Computed values

formula & system & functional & remark & log10 of the net rate per site in s⁻¹, ignoring competing reactions (150 °C) & log10 of the net rate per site in s⁻¹, ignoring competing reactions (250 °C) & log10 of the net rate per site in s⁻¹, ignoring competing reactions (350 °C) \\
\hline
amorphous SiO2 surface with an OH density of 4.1 nm⁻² & reaction [C5H9O2]* + HfCp(NMe2)3 → NMe2* + [C5H9O2]Hf(C5H5)(NMe2)2 (HfCp(NMe2)3 = (cyclopentadienyl)tris(dimethylamido)hafnium) at a full inhibitor layer of pivalic acid (bound by tBuCOOH + OH* → C5H9O2* + H2O; 2.8 per nm²), less one molecule per cell,, 1.45 nm² slab cell, gas phase at 10 Pa & transition-state theory on r2SCAN+rVV10 & not checked against measurements; from a constrained structure, not a true saddle; one patch of a glass that a learned potential made; the slab has a lower form; with estimated vibrations & -15.3 & -13.3 & -11.9 \\